Calculated properties

Compound; System; Functional; Remark; Quadrupole coupling C_Q of ¹⁷O [MHz]
low-density amorphous InGaZnO4 (4.75 g/cm³); "O atom (bonded to 1 In, 1 Ga and 1 Zn; 2.78 Å from the defect) at an O vacancy holding one H (charge -1; as H on metal; the missing O was bonded to 2 In and 1 Ga; nearest metals Ga at 1.9 Å, In at 2.0 Å, In at 3.1 Å, Zn at 3.1 Å and In at 3.8 Å)"; LAK on r²SCAN geometries; "such values missed their lab check; a learned potential made the glass; it may ionize in a larger cell; metals trap two of the electrons, and in HSE06 such forms are almost never as stable as charge +1"; 4.88